Calculated properties

According to PBEsol ΔSCF on HSE06 geometries, a Si atom (bonded to 2 O at 1.59 to 1.61 Å, 1 Cl at 2.10 Å and 1 Si at 2.38 Å; bonded to the added Cl; 0.6 Å into the Si from the interface) at a regular Si-Si bond with added H and Cl (charge 0; 1.0 Å into the Si from the interface) in a stack of (001)Si/SiO₂ structure (model no. 2) (remark: atoms' shifts narrowly missed their lab check; one small model of the interface; the frozen core made Si's shifts 12% too large in test molecules) has a core-level Si 2p binding-energy shift (relative to the mean line inside the Si without the defect) of 2.44 eV, an initial-state part of the Si 2p shift (relative to the mean line inside the Si without the defect) of 1.52 eV and a final-state (screening) part of the Si 2p shift (relative to the mean line inside the Si without the defect) of 0.92 eV. According to HSE06 ΔSCF on r2SCAN geometries, a complex of substitutional nitrogen and an interstitial hydrogen atom in Si (charge 0, atom: Si with 1 N at 1.83 Å and 3 Si at 2.34 to 2.44 Å, 1.8 Å from the defect) (remark: such values missed their lab check; one k-point can split like atoms by about 0.3 eV; the frozen core may make Si's shifts 10 to 20% too large) has a core-level Si 2p binding-energy shift (relative to the perfect crystal) of 0.97 eV.